amorphous InGaO_x (In/Ga = 1/2), Ga atom (bonded to 4 O; 2.92 Å from the defect) at interstitial H (charge -1; as a hydroxyl; nearest metals Ga at 2.3 Å, Ga at 2.5 Å, In at 2.5 Å, Ga at 2.9 Å and In at 3.0 Å); r²SCAN (remark: such values missed their lab check; a learned potential made the glass; metals trap two of the electrons, and in HSE06 such forms are almost never as stable as charge +1; includes a lasting rearrangement of the glass); quadrupole interaction constant C_Q of the ⁷¹Ga nucleus: -13.6 MHz; η (EFG): 0.40
amorphous GaZnO_x (Ga/Zn = 5/1), Ga atom (bonded to 4 O; 2.89 Å from the defect) at interstitial H (charge -1; as a hydroxyl; nearest metals Ga at 2.4 Å, Ga at 2.5 Å, Ga at 2.5 Å, Ga at 2.7 Å and Ga at 2.9 Å); LAK on r²SCAN geometries (remark: such values missed their lab check; a learned potential made the glass; metals trap two of the electrons; includes a lasting rearrangement of the glass); quadrupole interaction constant C_Q of the ⁷¹Ga nucleus: 12.3 MHz